Simulation summary

Task: estimate the HSE result for a pair made of a Hf-on-Zr substitution and a Ti-on-Zr substitution (Hf(Zr)–Ti(Zr)) in monoclinic zirconia (charge -2, spin 1, about C1 symmetry, nucleus: Ti with 7 O at 2.15 to 2.34 Å, part of the defect and with the most spin) (remark: transition-metal guests' couplings missed their lab check; the orbital term is left out, and may be large).
Answer: A_dip(⁴⁷Ti) (A∥ = A_iso + 2A_dip) -2.89 MHz

Q: What does HSE give for a pair made of an Al-on-Si substitution and a Ti-on-Hf substitution (Al(Si)–Ti(Hf)) in zircon-type hafnium silicate (charge +2, spin 3/2, about C1 symmetry, nucleus: Ti with 7 O at 1.93 to 2.30 Å, part of the defect, 4.64 Å from the atom with the most spin) (remark: transition-metal guests' couplings missed their lab check; the orbital term is left out, and may be large)?
A: The A_dip(⁴⁷Ti) (A∥ = A_iso + 2A_dip) is 0.08 MHz.

Q: What does DD-PBE0 on HSE06 geometries give for a pair made of a F-on-O substitution and a F-on-O substitution (F(O)–F(O)) in rutile titanium dioxide (No. 136) (charge +1, spin 1/2, about C1 symmetry, nucleus: Ti with 6 O at 2.01 to 2.04 Å, with the most spin) (remark: hardly checked against measurements for such a metal; this charge is never the stable one; the orbital term is left out, and may be large)?
A: The A_dip(⁴⁷Ti) (A∥ = A_iso + 2A_dip) is 10.4 MHz.

Task: estimate the HSE result for Si on C's site next to Ti on Si's site in 4H-SiC (P63mc) (4H polytype, charge +3, spin 1/2, on the quasi-cubic site of C and the quasi-cubic site of Si, about Cs symmetry, nucleus: Ti with 2 Si at 2.25 to 2.29 Å and 4 C at 2.33 to 2.63 Å, part of the defect and with the most spin) (remark: transition-metal guests' couplings missed their lab check; the ground state is unsure; the orbital term is left out, and may be large).
Answer: A_dip(⁴⁷Ti) (A∥ = A_iso + 2A_dip) 8.46 MHz